Simulation summary

hydroxyl-covered monoclinic ZrO2(001) with a bridging OH density of 7.5 × 10¹⁴ cm⁻², Cl atom (in Cl2HHfO; bonded to Hf; accepting an H bond from O; one of 2 alike) of the adsorbed product of the step O-HfCl3* + H2O → O-HfCl2(OH)* + HCl (earlier: HfCl4 binds at O-H and loses Cl as HCl), adsorbed at a surface density of 0.93 × 10¹⁴ per cm²; r²SCAN+rVV10 (remark: the product may have lower forms); bond length Cl-Hf: 2.45 Å; hydrogen-bond length from H to its acceptor (accepted from O): 2.59 Å; height above the adsorbate-free surface's top heavy atom: 2.0 Å